With transition-state theory on r²SCAN+rVV10, we obtain for the reaction O-[C3H9Si]* + InMe3 → O-InMe2* + [C3H9Si]Me (InMe3 = trimethylindium) at a full inhibitor layer of (dimethylamino)trimethylsilane (bound by SiMe3(NMe2) + H* → SiC3H9* + C2H7N; 2.5 per nm²), less one molecule per cell, on OH-terminated amorphous HfO2 (6.7 OH nm⁻²) (supercell area 1.19 nm², p_gas = 10 Pa) (remark: not checked against measurements; one patch of a glass that a learned potential made; with estimated vibrations) a log10 of the prefactor of the reaction from the adsorbed state in s⁻¹ (250 °C) of 13.2 and a log10 of the rate constant of the reaction from the adsorbed state in s⁻¹ (250 °C) of -10.4.